trigonal Al4TeSSe2 in P3m1 was studied in MACE-MPA-0+D3(BJ) (machine-learned potential), where its Hill shear modulus equals 14.75 GPa, its polycrystalline Young's modulus (Hill) equals 37.67 GPa, its maximum zone-centre phonon frequency ω_max of the modelled cell equals 416.5 cm-1 and its excess enthalpy over a mechanical mixture of P-6m2 Al2TeSe and P-6m2 Al2SSe equals 23.67 meV atom⁻¹. Within DFT-PBE, the (100) surface of TiWO5 in Pmn21 (5.7 Å film) is found to have a theoretical band gap of 1.92 eV. The Cu_Mg defect (site 1 of 2) in trigonal MgZn2O3 (magnesium zinc oxide) in P3m1 (1 in 6) was studied in DFT-r2SCAN (remark: doubtful: it includes the strain energy of another functional's geometry), where its energy of substitution equals 5.06 eV. the (110) zinc-blende Si0.5Ge0.5 surface (9.9 Å film, hydrogen-capped) was studied in DFT-PBE, where its E_surf with the bulk solid and H2 molecules as reference states equals 0.230 J/m2.